First-principles data

crystal; symmetry; case; theory; remark; theoretical band gap [eV]
PrKS₂; R3̄m; -; PBEsol+D3(BJ)+U+SOC; -; 1.7
GaCsSe₂(001); C2/c; 11.3 Å thick film; HISS; -; 3.7
SnPd₂Ca; -; slab model of the (001) surface, ≈11-Å-thick layer with the outermost Ca substituted by Sr, indices in the ordered crystal's lattice basis; HSE12; -; 0.0
Zn₂BeMgTe₄; Pm; -; r2SCAN meta-GGA; -; 2.3
ZrAg₃Se₄; Fmm2; -; HSE06 hybrid DFT; -; 0.0
GaHg₂NaO₄; I4̄2m; -; DFT (PBEsol); doubtful: the gap is so narrow that the bands may be crossed or inverted; 0.0
ScRbCs₂F₆; -; slab model of the (110) surface, ≈13-Å-thick layer with the outermost F substituted by Br, indices in the ordered crystal's lattice basis; HSE06 hybrid DFT; -; 3.2
Zn₂Ni₅As; I4/mmm; -; HSE12s; -; 0.0
ordered Ta₀.₅Nb₀.₅W₂(101̄0); P3̄m1; 11.7 Å thick film; HSE06 hybrid DFT; -; 0.0
Ta₃ZrMg₅; Imm2; -; HSEsol; -; 0.0
HRhS₂; Pmn2₁; -; GW (G0W0 from r2SCAN); -; 1.2
PdBaO₃(101̄0); P6₃mc; 19.6 Å thick film; DFT (PBEsol); -; 1.4